Q: What does the study of adsorption in HSE06+D4 (starting from r2SCAN's structures) give for the (201) surface of MgPd6Sn in P4/mmm?
A: The C adsorption energy (HSE06+D4) is 2.51 eV, the energy of adsorption of CH3 from the D4-corrected HSE06 hybrid functional is 0.62 eV and the E_ads(C) − E_ads(CH3) (HSE06+D4) is 1.89 eV.

Q: What does the study of adsorption in HSE06+D4 (starting from r2SCAN+rVV10's structures) give for the (110) chalcopyrite AgGaS2 surface?
A: The C adsorption energy (HSE06+D4) is 4.92 eV.

Q: What does the study of adsorption in HSE06+D4 (starting from r2SCAN's structures) give for the (112) MgPd5Te surface in P4/mmm, No. 123?
A: The C adsorption energy (HSE06+D4) is 2.627 eV.

Task: estimate the the study of adsorption in HSE06+D4 (starting from r2SCAN+rVV10's structures) result for the (001) Ag2HgSiTe4 surface in I-42m, No. 121.
Answer: C adsorption energy (HSE06+D4) 5.06 eV